{"compound": "Si(111), H-capped at every top Si atom, with F in place of 2.6 H per nm²", "system": "simulation cell with a 1.15 nm² cross-section parallel to the surface", "method": "r2SCAN+rVV10", "average Bader charge on added F atoms coordinated to 1 Si [e]": -0.88, "mean F-Si bond distance for added F coordinated to 1 Si [Å]": 1.615}
{"compound": "α-Al2O3(0001) following HF adsorption on the bare surface to θ = 15.3 nm⁻²", "system": "simulation cell with a 1.37 nm² cross-section parallel to the surface", "method": "r2SCAN+rVV10", "remark": "a rebuilt layer, which a real surface needn't reach", "average Bader charge on added H atoms coordinated to 1 O [e]": 0.64, "mean H-O bond distance for added H coordinated to 1 O [Å]": 0.978}
{"compound": "bare Pt(111) following iodine adsorption, 1.2 × 10¹⁴ cm⁻² I added", "system": "simulation cell with a 0.80 nm² cross-section parallel to the surface", "method": "r2SCAN+rVV10", "remark": "r2SCAN+rVV10's magnetism here may be an artefact", "mean q_Bader of added I (fcc hollow, bonded to 3 Pt) [e]": 0.14, "mean length of the bonds from added I in a face-centred cubic (fcc) hollow to its 3 Pt neighbours [Å]": 2.662}
{"compound": "(111) surface of cubic bixbyite In2O3, initially clean, after substitution of 2 Cl for each of 5.1 O atoms per nm²", "system": "simulation cell with a 1.78 nm² cross-section parallel to the surface", "method": "r2SCAN+rVV10", "remark": "a rebuilt layer, which a real surface needn't reach", "average Bader charge on added Cl atoms coordinated to 3 In [e]": -0.61, "mean Cl-In bond distance for added Cl coordinated to 3 In [Å]": 2.691}
{"compound": "a-HfO2 (6.7 OH/nm²) with 3.3 HCl/nm² adsorbed", "system": "simulation cell with a 1.20 nm² cross-section parallel to the surface", "method": "r2SCAN+rVV10", "remark": "a rebuilt layer, which a real surface needn't reach; one patch of a glass that a learned potential made", "average Bader charge on added H atoms coordinated to 1 O [e]": 0.63, "mean H-O bond distance for added H coordinated to 1 O [Å]": 0.982}
{"compound": "bare Pd(111) following hydrogen adsorption, 7.6 × 10¹⁴ cm⁻² H added", "system": "simulation cell with a 0.79 nm² cross-section parallel to the surface", "method": "r2SCAN+rVV10", "remark": "its electronic state is in doubt; r2SCAN+rVV10's magnetism here may be an artefact", "mean q_Bader of added H (fcc hollow, bonded to 3 Pd) [e]": -0.10, "mean length of the bonds from added H in a face-centred cubic (fcc) hollow to its 3 Pd neighbours [Å]": 1.793}
{"compound": "HBr-adsorbed a-InGaZnO4 (1.7 HBr/nm², initially bare surface)", "system": "simulation cell with a 1.16 nm² cross-section parallel to the surface", "method": "r2SCAN+rVV10", "remark": "a rebuilt layer, which a real surface needn't reach; one patch of a glass that a learned potential made", "average Bader charge on added Br atoms coordinated to 2 Zn [e]": -0.56, "mean Br-Zn bond distance for added Br coordinated to 2 Zn [Å]": 2.479}
{"compound": "a rearranged form of bare β-Ga2O3(010), after replacing 2.9 O per nm² by 2 Br each", "system": "1.37 nm² cell", "method": "r2SCAN+rVV10", "remark": "a rebuilt layer, which a real surface needn't reach", "average Bader charge on added Br atoms coordinated to 1 Ga [e]": -0.53, "mean Br-Ga bond distance for added Br coordinated to 1 Ga [Å]": 2.312}
{"compound": "(010)-oriented NiSi (Pnma axes, b shortest) with 3.5 chlorine atoms per square nanometer adsorbed on its previously bare surface", "system": "simulation cell with a 1.13 nm² cross-section parallel to the surface", "method": "r2SCAN+rVV10", "remark": "the starting surface has a lower form", "average Bader charge on added Cl atoms coordinated to 1 Si [e]": -0.75, "mean Cl-Si bond distance for added Cl coordinated to 1 Si [Å]": 2.069}
{"compound": "monolayer MoS2, after replacing 5.7 S per nm² by 2 O each", "system": "1.40 nm² cell", "method": "r2SCAN+rVV10", "remark": "a rebuilt layer, which a real surface needn't reach", "average Bader charge on added O atoms coordinated to 3 Mo [e]": -1.02, "mean O-Mo bond distance for added O coordinated to 3 Mo [Å]": 2.075}
{"compound": "4H-SiC(0001), with one H on each top Si atom, after adsorbing 2.0 HF per nm²", "system": "simulation cell with a 0.98 nm² cross-section parallel to the surface", "method": "r2SCAN+rVV10", "remark": "a rebuilt layer, which a real surface needn't reach; on the hexagonally stacked one of this polytype's two terraces", "average Bader charge on added H atoms coordinated to 1 C [e]": 0.00, "mean H-C bond distance for added H coordinated to 1 C [Å]": 1.082}
{"compound": "hydroxylated anatase TiO2(001) with 4.7 terminal OH/nm² after adsorption of 6.2 HF/nm²", "system": "simulation cell with a 1.28 nm² cross-section parallel to the surface", "method": "r2SCAN+rVV10", "remark": "a rebuilt layer, which a real surface needn't reach", "average Bader charge on added H atoms coordinated to 1 O [e]": 0.63, "mean H-O bond distance for added H coordinated to 1 O [Å]": 0.986}
{"compound": "initially bare cubic TaN(100) with 1.3 N per nm² removed and 3 F put in place of each", "system": "simulation cell with a 0.77 nm² cross-section parallel to the surface", "method": "r2SCAN+rVV10", "remark": "r2SCAN+rVV10's magnetism here may be an artefact; the starting surface has a lower form", "average Bader charge on added F atoms coordinated to 1 Ta [e]": -0.70, "mean F-Ta bond distance for added F coordinated to 1 Ta [Å]": 1.906}
{"compound": "hydroxylated monoclinic ZrO2(-111) with 4.5×10¹⁴ bridging OH/cm², after adsorbing 6.0×10¹⁴ HF/cm²", "system": "simulation cell with a 1.33 nm² cross-section parallel to the surface", "method": "r2SCAN+rVV10", "remark": "a rebuilt layer, which a real surface needn't reach", "average Bader charge on added F atoms coordinated to 1 Zr [e]": -0.78, "mean F-Zr bond distance for added F coordinated to 1 Zr [Å]": 2.075}
{"compound": "initially bare Si0.5Ge0.5(100), with buckled dimers (p(2×2)), after adsorbing 1.6 HF per nm²", "system": "simulation cell with a 1.23 nm² cross-section parallel to the surface", "method": "r2SCAN+rVV10", "remark": "one random arrangement of the alloy", "average Bader charge on added F atoms coordinated to 1 Si [e]": -0.89, "mean F-Si bond distance for added F coordinated to 1 Si [Å]": 1.613}
{"compound": "(111)-oriented bixbyite-phase Y2O3 with HF adsorbed on its previously bare surface at an areal density of 3.1 nm⁻²", "system": "simulation cell with a 1.94 nm² cross-section parallel to the surface", "method": "r2SCAN+rVV10", "average Bader charge on added H atoms coordinated to 1 O [e]": 0.56, "mean H-O bond distance for added H coordinated to 1 O [Å]": 0.962}
{"compound": "InP(110) (initially clean) + 4.1 HF(ads) per nm²", "system": "simulation cell with a 1.47 nm² cross-section parallel to the surface", "method": "r2SCAN+rVV10", "remark": "a rebuilt layer, which a real surface needn't reach", "average Bader charge on added H atoms coordinated to 1 P [e]": -0.47, "mean H-P bond distance for added H coordinated to 1 P [Å]": 1.420}
{"compound": "bare Al(111) following chlorine adsorption, 4.8 × 10¹⁴ cm⁻² Cl added", "system": "simulation cell with a 0.83 nm² cross-section parallel to the surface", "method": "r2SCAN+rVV10", "remark": "a rebuilt layer, which a real surface needn't reach", "mean Bader atomic charge qB of added Cl bonded to 1 neighboring Al, one or more of them over 0.6 Å higher than the Cl [e]": -0.86, "mean bond length d_Cl–Al of an added Cl atom bound to 1 Al with at least one of them over 0.6 Å higher than itself [Å]": 2.172}
{"compound": "bare Ag(100) following chlorine adsorption, 0.8 × 10¹⁴ cm⁻² Cl added", "system": "simulation cell with a 1.33 nm² cross-section parallel to the surface", "method": "r2SCAN+rVV10", "average Bader charge on added Cl atoms coordinated to 4 Ag [e]": -0.58, "mean Cl-Ag bond distance for added Cl coordinated to 4 Ag [Å]": 2.736}
{"compound": "initially bare wurtzite ZnO(10-10) slab with 0.7 adsorbed HCl per nm²", "system": "simulation cell with a 1.34 nm² cross-section parallel to the surface", "method": "r2SCAN+rVV10", "average Bader charge on added H atoms coordinated to 1 O [e]": 0.59, "mean H-O bond distance for added H coordinated to 1 O [Å]": 0.966}
{"compound": "β-Si3N4(0001) surface with initial F and NH coverages of 6.0 and 6.0 nm⁻², respectively, after uptake of 2.7 HF per nm²", "system": "simulation cell with a 1.50 nm² cross-section parallel to the surface", "method": "r2SCAN+rVV10", "remark": "a rebuilt layer, which a real surface needn't reach", "average Bader charge on added H atoms coordinated to 1 N [e]": 0.49, "mean H-N bond distance for added H coordinated to 1 N [Å]": 1.028}
{"compound": "initially clean Ge(100)-p(2×2) with buckled dimers after adsorption of 6.3 N atoms per nm²", "system": "simulation cell with a 1.28 nm² cross-section parallel to the surface", "method": "r2SCAN+rVV10", "remark": "a rebuilt layer, which a real surface needn't reach", "mean Bader atomic charge qB of added N bonded to 3 neighboring Ge, one or more of them over 0.6 Å higher than the N [e]": -1.56, "mean bond length d_N–Ge of an added N atom bound to 3 Ge with at least one of them over 0.6 Å higher than itself [Å]": 1.881}
{"compound": "initially bare MgO(100), after adsorbing 8.5 HBr per nm²", "system": "1.41 nm² cell", "method": "r2SCAN+rVV10", "remark": "a rebuilt layer, which a real surface needn't reach", "mean Bader atomic charge qB of added Br bonded to 2 neighboring Mg, one or more of them over 0.6 Å higher than the Br [e]": -0.84, "mean bond length d_Br–Mg of an added Br atom bound to 2 Mg with at least one of them over 0.6 Å higher than itself [Å]": 2.591}
{"compound": "initially bare α-quartz SiO2(0001), closed by siloxane bridges, after replacing 3.5 O per nm² by 2 Cl each", "system": "1.44 nm² cell", "method": "r2SCAN+rVV10", "remark": "a rebuilt layer, which a real surface needn't reach", "average Bader charge on added Cl atoms coordinated to 1 Si [e]": -0.78, "mean Cl-Si bond distance for added Cl coordinated to 1 Si [Å]": 2.019}